Calculated properties

| crystal | space group | system | functional | result |
|---|---|---|---|---|
| ZrTa2Mo6 | P-31m | - | PET-OMat-S (machine-learned potential) | wavenumber of the lowest-lying optical phonon at the Brillouin zone centre (negative if imaginary) 110.2 cm-1 |
| Pt2Pd2Hg | Immm | - | PBEsol | wavenumber of the lowest-lying optical phonon at the Brillouin zone centre (negative if imaginary) 63.39 cm-1 |
| CN | Pnnm | (010) plane strained biaxially by -3% | HSE06 | wavenumber of the lowest-lying optical phonon at the Brillouin zone centre (negative if imaginary) 356.3 cm-1 |
| MgZn4Al2 | C2/m | - | PET-OMAD-S (machine-learned potential) | wavenumber of the lowest-lying optical phonon at the Brillouin zone centre (negative if imaginary) 78.29 cm-1 |
| SrAsH | P21/m | (010) plane strained biaxially by -0.8% | HSE06 | wavenumber of the lowest-lying optical phonon at the Brillouin zone centre (negative if imaginary) 63.26 cm-1 |
| SrCu | R-3m | -3% uniaxial strain along [0001] | optB88-vdW | wavenumber of the lowest-lying optical phonon at the Brillouin zone centre (negative if imaginary) 75.68 cm-1 |
| LiAgIn2S4 | I-4 | - | HSE06 | wavenumber of the lowest-lying optical phonon at the Brillouin zone centre (negative if imaginary) 56.39 cm-1 |
| CdPb3Se3Te | R3m | - | HSE06 | wavenumber of the lowest-lying optical phonon at the Brillouin zone centre (negative if imaginary) 35.34 cm-1 |
| Ru2AlSi | Fm-3m | uniaxial [110] strain of +1%, laterally clamped | PET-OMat-S (machine-learned potential) | wavenumber of the lowest-lying optical phonon at the Brillouin zone centre (negative if imaginary) 178.6 cm-1 |
| BaCaBeSb2 | Cmc21 | (100) plane strained biaxially by -0.8% | PBEsol | wavenumber of the lowest-lying optical phonon at the Brillouin zone centre (negative if imaginary) 53.93 cm-1 |
| ZnHfO3 | R3c | lattice fixed to that of ZnTiO3 | PBEsol | wavenumber of the lowest-lying optical phonon at the Brillouin zone centre (negative if imaginary) 122.1 cm-1; mean high-frequency relative permittivity 4.775; directionally averaged long-wavelength refractive index 2.185; birefringence (n_e − n_o) -0.045 |
| Mg2Zn3 | R-3m | - | HSE06 | wavenumber of the lowest-lying optical phonon at the Brillouin zone centre (negative if imaginary) 54.10 cm-1 |
| Hf2ZrS4Te2 | P3m1 | at a pressure of 1 GPa | r2SCAN+D3(BJ) | wavenumber of the lowest-lying optical phonon at the Brillouin zone centre (negative if imaginary) 21.45 cm-1 |
| CS2 | Pa-3 | - | r2SCAN+D3(BJ) | wavenumber of the lowest-lying optical phonon at the Brillouin zone centre (negative if imaginary) 41.32 cm-1 |
| 3R graphite (C) | - | - | optB88-vdW | wavenumber of the lowest-lying optical phonon at the Brillouin zone centre (negative if imaginary) 857.0 cm-1 |
| CaSc3 | P-6m2 | - | PBEsol | wavenumber of the lowest-lying optical phonon at the Brillouin zone centre (negative if imaginary) 54.57 cm-1 |